Simulation summary

PBEsol on r2SCAN+rVV10 geometries predicts that a free-standing (001) slab of monoclinic (P21/c) HfO2 with 6 cation layers (2×1 cell, bare faces, 1 magnesium in place of hafnium and 1 oxygen vacancy per 53 Å² cell, dopants in the middle layers) (remark: not checked against measurements) has an E_sol, Mg from rock-salt MgO, monoclinic HfO2 given off of 1.940 eV per Mg and a size of the change in the vacuum-level discontinuity caused by doping of 0.59 eV.